First-principles data

DFT (PBEsol) predicts that VW₂Cr₃ (P4/mmm) has an incompressibility of 279 GPa.

PET-OMAD-S (machine-learned potential) predicts that Sc₄RhPd₂Au (R3̄m) has an incompressibility of 117 GPa.